- PdAl3 (Cmcm): r2SCAN meta-GGA theoretical density 4.97 g cm⁻³, E_compound − E_competing phases 46 meV/atom, atomization energy per atom 4.18 eV/atom, density of states at the Fermi level 0.31 per eV per atom [observed: PdAl3 (phase not stated): density 4.583 g/cm³ (X-ray)]
- Sm3Sc2Pt3 (P63/mcm): r2SCAN meta-GGA theoretical density 10.25 g cm⁻³, E_compound − E_competing phases 42 meV/atom, density of states at the Fermi level 1.01 per eV per atom
- NaTh2Ga2Ge2N2 (R-3m): r2SCAN+rVV10 theoretical density 7.35 g cm⁻³, E_compound − E_competing phases -10 meV/atom, atomization energy per atom 5.16 eV/atom, density of states at the Fermi level 0.13 per eV per atom
- ZrSi3S8 (P21): r2SCAN+rVV10 theoretical density 2.55 g cm⁻³, E_compound − E_competing phases 21 meV/atom, atomization energy per atom 4.75 eV/atom